DFT results

Within MS0, substitutional bromine on the oxygen site (site 1 of 4) in TaVO₅ (Pnma) (substitution level 1/20) (remark: doubtful: it includes the strain energy of another functional's geometry) is found to have a substitution energy E_sub of 3.14 eV. Substitutional lanthanum on the strontium site (site 1 of 2) in Sr₂CrN₃ (P1̄) (substitution level 1/12) was studied in HSE06 (remark: doubtful: it includes the strain energy of another functional's geometry), where its substitution energy E_sub equals -0.36 eV. Substitutional tin on the antimony site in CdAlSbSe (R3m) (substitution level 1/16) was studied in r2SCAN, where its substitution energy E_sub equals 1.60 eV. Within HSE06, Cd substituting for Hg (9-fold site) in CsHg (P-1) (1 in 16) is found to have a substitution energy E_sub of 0.44 eV. Within r2SCAN+rVV10, In substituting for Ta in CuAl2-type Ta2Ni (I4/mcm) (1 in 16) is found to have a substitution energy E_sub of 0.77 eV. Within r2SCAN+SOC, substitutional scandium on the yttrium site in Y₂Co₃Ge (R3̄m) (substitution level 1/8) is found to have a substitution energy E_sub of -0.39 eV. Substitutional aluminum on the selenium site (site 2 of 2) in SeO₂ (selenium dioxide) (Pmc2₁) (substitution level 1/8) was studied in HSE06+D3(BJ) (remark: doubtful: it includes the strain energy of another functional's geometry), where its substitution energy E_sub equals -3.59 eV. Within MACE-MPA-0 (machine-learned potential), substitutional gold on the nickel site (12-fold site) in ZrNi₁₂ (C2/m) (substitution level 1/24) is found to have a substitution energy E_sub of 0.56 eV. Substitutional tellurium on the sulfur site in Ag₂HgSiSSe₃ (Cm) (substitution level 1/4) was studied in AM05 (remark: doubtful: it includes the strain energy of another functional's geometry), where its substitution energy E_sub equals 0.54 eV. Zn substituting for Ni in Heusler LiNi2Ge (Fm-3m) (1 in 16) was studied in r2SCAN-L (remark: doubtful: it includes the strain energy of another functional's geometry), where its substitution energy E_sub equals 0.59 eV. Within PET-MAD-S 1.6 (machine-learned potential), Ge substituting for In in TiCu9In2 (R-3m) (1 in 8) is found to have a substitution energy E_sub of 0.63 eV. Within vdW-DF-C09, substitutional antimony on the tellurium site (next to 3 Ba, 2 Ca and 1 Sr) in ordered Ba₀.₅Sr₀.₂₅Ca₀.₂₅Te (P2/m) (substitution level 1/16) (remark: doubtful: it includes the strain energy of another functional's geometry) is found to have a substitution energy E_sub of 2.52 eV. Substitutional tantalum on the niobium site (next to 4 Ge, 4 Nb, 4 Ni and 1 Si) in ordered NbNiGe₀.₅Si₀.₅ (P4mm) (substitution level 1/8) was studied in BEEF-vdW, where its substitution energy E_sub equals 0.25 eV. Br substituting for Te (site 1 of 2) in LaYCu2O2Te2 (P4mm) (1 in 8) was studied in PET-OMAD-S (machine-learned potential), where its substitution energy E_sub equals -0.36 eV. Within PBEsol, Ta substituting for W in TiNbWAl5 (P4/mmm) (1 in 4) is found to have a substitution energy E_sub of -0.95 eV. Substitutional antimony on the tellurium site (site 3 of 4) in Cd₅ZnS₂Te₄ (P1) (substitution level 1/8) was studied in PBEsol, where its substitution energy E_sub equals 1.42 eV. Within MACE-MPA-0 (machine-learned potential), substitutional gold on the ruthenium site in RuPdGa₂ (Fm3̄m) (substitution level 1/8) is found to have a substitution energy E_sub of 0.53 eV. Substitutional arsenic on the magnesium site (6-fold site) in ordered inverse spinel magnesium orthotitanate (substitution level 1/8) was studied in r2SCAN+D3(BJ), where its substitution energy E_sub equals 6.61 eV. Si substituting for P (site 2 of 2) in Cd2Sn2P3Sb (C2) (1 in 12) was studied in HSE06, where its substitution energy E_sub equals 1.62 eV. Within PBEsol, substitutional germanium on the bismuth site in Mg₃Rh₃Bi (R3̄m) (substitution level 1/4) is found to have a substitution energy E_sub of -1.08 eV. Substitutional cadmium on the aluminum site in Sc₃Pt₂Al (C2/m) (substitution level 1/6) was studied in SG4 (remark: doubtful: it includes the strain energy of another functional's geometry), where its substitution energy E_sub equals 0.47 eV. Within AM05, substitutional zirconium on the lanthanum site in Rb₂LaOsO₆ (Fm3̄m) (substitution level 1/4) (remark: doubtful: it includes the strain energy of another functional's geometry) is found to have a substitution energy E_sub of 0.16 eV. Within SevenNet-0 (machine-learned potential), S substituting for O in Sr2GaTaO6 (Fm-3m) (1 in 18) (remark: doubtful: the cell's symmetry or starting geometry may have kept it from a lower structure) is found to have a substitution energy E_sub of 3.64 eV. Substitutional mercury on the indium site (site 2 of 3) in Pt₃In₂ (P6₃/mmc) (substitution level 1/16) was studied in HSE06 (remark: doubtful), where its substitution energy E_sub equals 1.38 eV.